Calculated properties

bare W(100) surface, one impact of a neutral 8 eV He atom, normal impact, aim point at in-plane distances of 1.18 and 1.79 Å from two outermost-layer W atoms, sample at 0 K, depths referenced to the topmost host atom, negative outward / r2SCAN molecular dynamics (remark: one trajectory, not a mean) / Ek(slab) after 25.3 fs 0.34 eV / Ek(slab) after 33.9 fs 0.42 eV / Ek(slab) after 38.1 fs 0.49 eV / Ek(slab) after 41.7 fs 0.47 eV / Ek(slab) after 48.7 fs 0.41 eV / Ek(slab) after 90.8 fs 0.17 eV
bare Pt(111), one impact of a neutral 6.8 eV Xe atom, incident at 45° from the normal, on a line that passes 1.37 Å from Pt at the top and 0.74 Å from Pt at the top, slab at 0 K, depths below the host's highest atom, negative above it / r2SCAN molecular dynamics (remark: one trajectory, not a mean) / Ek(slab) after 392.7 fs 1.11 eV